DFT results

## CaNi$_2$SiP (space group P4/nmm)
DFT (r2SCAN) results
unscreened Drude plasma energy: 4.97 eV
lowest plasmon energy ħω_pl: 17.43 eV
localised surface plasmon Q factor (−ε$_1$/ε$_2$) for 633 nm light: 0.40
absorptance averaged over the solar spectrum in the opaque limit: 40 %
daylight transmission at 10 nm thickness: 40 %
width of the hyperbolic frequency range: 0.00 eV

## Y$_2$ScRu (space group Pnma)
DFT (r2SCAN) results
Drude plasma energy ħΩ_p: 1.71 eV
RMS Fermi velocity: 2.27 ×10⁵ m/s
bulk resistivity × electron mean free path: 41.3 ×10⁻¹⁶ Ω m²
minimum unscreened plasma frequency: 1.66 eV
maximum Drude plasma frequency: 1.75 eV
product of bulk resistivity and mean free path (ρ$_{0λ}$) along the optimal axis: 40.1 ×10⁻¹⁶ Ω m²

## FePt5Cu2 (space group I4/mmm)
DFT (r2SCAN) results
electric field gradient V$_{zz}$ at Fe: -1.76 ×10²¹ V/m²
Fe-site field-gradient asymmetry parameter: 0.00
electric field gradient V$_{zz}$ at Cu: -0.06 ×10²¹ V/m²
Cu-site field-gradient asymmetry parameter: 0.00
Cu quadrupolar coupling magnitude: 0.343 MHz
max. NQR freq. (Cu): 0.171 MHz

## Y$_4$CuZn$_3$ (space group P4/mmm)
DFT (r2SCAN) results
yttrium 4d occupation number per atom: 2.4
barycentre of the filled part of the Y 4d band referenced to the Fermi energy: -1.81 eV
copper 3d occupation number per atom: 9.7
barycentre of the filled part of the Cu 3d band referenced to the Fermi energy: -3.14 eV
zinc 3d occupation number per atom: 9.9
barycentre of the filled part of the Zn 3d band referenced to the Fermi energy: -7.22 eV